First-principles data

- free pair of neutral zirconium and rhenium atoms, lowest state identified, atoms colliding head-on, vs. initial relative kinetic energy: scalar-relativistic LDA (remark: not checked against measurements; lacks spin-orbit coupling, which matters here) classical turning point at 1 eV 1.617 Å, classical turning point at 3 eV 1.579 Å, classical turning point at 10 eV 1.492 Å, classical turning point at 30 eV 1.353 Å, classical turning point at 100 eV 1.146 Å
- the gas-phase dissociation AsF2Br⁻ → AsF2⁻ + Br: ωB97M-V//ωB97X-D3(BJ) (remark: not checked against measurements) fragmentation energy at 0 K 3.05 eV
- gas-phase dissociative ionization e⁻ + AuMe(PMe3) → AuMe⁺ + PMe3 + 2 e⁻: ωB97M-V//ωB97X-D3(BJ) (remark: not checked against measurements) thermochemical threshold at 0 K 11.19 eV
- antipolar Pbca phase of Hf0.5Zr0.5O2 with 12.5% of the cations replaced by Gd, another 6.25% by Ti and 3.12% of the O atoms removed for charge compensation, unstressed, disorder represented by a single Hf13Zr13Gd4Ti2O62 quasirandom cell: DFT-LDA (remark: not checked against measurements) shortest edge length of the pseudo-cubic unit cell 5.014 Å, intermediate edge length of the pseudocubic cell 5.069 Å, longest edge of the pseudocubic cell 5.200 Å
- magnesium at the coincidence-lattice interface of molybdenum (110) with the titanium-terminated (111) face of TiN, areal solute density 1/0.98 nm⁻², commensurate 14:13 surface cells, θ = 0.8°, ε(TiN) = 0.2%, -2.7%: DFT (PBEsol) (remark: the same calculation in r2SCAN missed its lab check; an idealized interface, with no sites tried inside the TiN) Rice-Wang strengthening energy per solute atom (positive = strengthening, negative = embrittling), solute remaining on the TiN surface -1.17 eV
- ZrO2 (polar orthorhombic Pca2₁) doped with Y on 6.25% of the cation sublattice and charge-balanced by vacancies on 1.56% of O sites, (111)-oriented film at -1% biaxial strain, single Zr30Y2O63 special quasirandom structure, lowest unconstrained polarization-switching path found for 32 formula units: DFT (PBEsol) (remark: not checked against measurements) activation barrier for ferroelectric switching 27.4 meV per formula unit
- gaseous tris(dimethylamino)arsine (As(NMe2)3), N atom (bonded to 2 C and As; one of 3 alike), isolated molecular species: PBEsol ΔSCF on r²SCAN+rVV10 geometries (remark: its lab check passed, but lacked some of these elements) N 1s core ionization energy (vacuum-level reference, calibrated using one measured peak) 403.78 eV, shift in N 1s core ionisation energy relative to nitrogen attached to 3 H in NH3 gas -1.74 eV
- amorphous form of InGaZnO4, In atom (with a share of the trapped electrons; neighbours O at 2.15, 2.17, 2.27 and 2.35 Å; nearest metal Zn at 2.69 Å; 3.96 Å from the defect) at interstitial H (charge -1; as a hydroxyl; nearest metals Ga at 2.3 Å, Ga at 2.4 Å, Ga at 2.7 Å, Zn at 2.7 Å and Zn at 2.7 Å): HSE06 ΔSCF on r²SCAN geometries (remark: not checked against measurements; a learned potential made the glass; the structure isn't a minimum in HSE06; it may ionize in a larger cell; metals trap two of the electrons, and in HSE06 such forms are almost never as stable as charge +1; includes a lasting rearrangement of the glass; without the cell's charged background, about 0.2 eV higher per unit of positive charge) indium 3d core-level binding energy minus its mean value in the film without defects -0.44 eV